First-principles data

With DFT-PBE, we obtain for Ni2AuSn (space group Cmcm, no. 63) (under biaxial strain of +2.4% in the (001) plane) an average DOS within approximately ±0.2 eV of the Fermi level of 0.554 states/eV per atom.